Simulation summary

## Na<sub>2</sub>TmReN<sub>4</sub> (space group Pmn2<sub>1</sub>)
r2SCAN shifted to the HSE06 gap results
remark: 4f levels left out
direct absorption edge (α = 1 μm⁻¹): 3.74 eV
theoretical energy difference ΔE (absorption onset minus band gap): 0.05 eV
direct absorption edge (α = 10 μm⁻¹): 3.90 eV
optical absorption coefficient for vertical transitions at a wavelength of 589 nm: 0.00 per μm
ideal solar conversion efficiency of a 0.5 micron thick PV cell without phonon-assisted absorption: 0.4 %

## Dy<sub>2</sub>GeBr<sub>2</sub> (space group P-3m1)
hybrid DFT (HSE06) results
remark: 4f levels left out
theoretical minimum vertical gap between the valence and conduction bands: 0.87 eV

## LaAu (space group Cmcm)
DFT (r2SCAN) results
absorption cross section per unit volume of a small sphere in water from 400 to 700 nm: 33 μm²/μm³
absorption cross section per unit volume of a small sphere in water from 700 to 1350 nm: 5.8 μm²/μm³

## ordered Mg<sub>2</sub>PtIn<sub>0.5</sub>Al<sub>0.5</sub> (space group P-6m2)
DFT (r2SCAN) results
real part of the dielectric constant at a wavelength of 633 nm: 2.6
imaginary part of the dielectric function at 633 nm: 18

## vanadium antimonate (space group P2<sub>1</sub>/c)
DFT (r2SCAN) results
magnetic moment: 0.00 μB per atom

## ZnIn4Ga5 (space group C2)
DFT (r2SCAN) results
imaginary part of the interband dielectric function at 0.5 eV: 210
imaginary part of the interband dielectric function at 0.75 eV: 135
imaginary part of the interband dielectric function at 1 eV: 104
imaginary part of the interband dielectric function at 1.25 eV: 76
imaginary part of the interband dielectric function at 1.5 eV: 47
imaginary part of the interband dielectric function at 2 eV: 23

## Ca<sub>2</sub>ScOsO<sub>6</sub> (space group P2<sub>1</sub>/c)
DFT (r2SCAN) results
rate of change of the band gap with pressure: -4.9 meV/GPa
theoretical bandgap volume deformation potential α<sub>V</sub>: 0.84 eV
theoretical volume deformation potential of the minimum direct band gap: 0.84 eV
logarithmic derivative of the magnetic moment with respect to volume: 0.11
bulk modulus: 172 GPa

## Sc<sub>4</sub>Ti<sub>2</sub>Si<sub>3</sub>C<sub>3</sub> (space group C2/c)
DFT (r2SCAN) results
average Bader volume per Sc atom: 10.5 Å³
average Bader volume per Ti atom: 9.2 Å³
average Bader volume per Si atom: 24.6 Å³
average Bader volume per C atom: 15.7 Å³

## NbRh (space group P2/m)
DFT (r2SCAN) results
plasma frequency ω<sub>p</sub>: 5.40 eV
square root of the mean-square Fermi velocity: 4.27 ×10⁵ m/s
electrical resistivity times electron MFP: 7.86 ×10⁻¹⁶ Ω m²
minimum plasma energy ħω_p: 4.09 eV
maximum plasma energy ħω_p: 6.07 eV
ρλ product along the best axis: 6.60 ×10⁻¹⁶ Ω m²

## Sr<sub>3</sub>Ni<sub>6</sub>Sb<sub>4</sub>P<sub>2</sub> (space group Immm)
DFT (r2SCAN) results
imaginary part of the interband dielectric function at 3 eV: 8.9
imaginary part of the interband dielectric function at 5 eV: 6.6

## AgCrF<sub>6</sub> (space group P-1)
r2SCAN + spin-orbit coupling results
Ag orbital moment for magnetization along [1 0.66 −0.55]: 0.049 μ_B
Cr orbital moment for magnetization along [1 0.66 −0.55]: -0.033 μ_B
Ag orbital moment for magnetization along [0.19 0.07 1]: 0.074 μ_B
Cr orbital moment for magnetization along [0.19 0.07 1]: -0.021 μ_B

## BaZn<sub>2</sub>SnGe (space group I4mm)
DFT (r2SCAN) results
average Bader volume per Ba atom: 26.8 Å³
average Bader volume per Zn atom: 18.4 Å³
average Bader volume per Sn atom: 29.5 Å³
average Bader volume per Ge atom: 25.8 Å³